Within PBE, Ge1 O4 Si1 [Cmmm] is found to have a volume of 8.8 Å³/atom.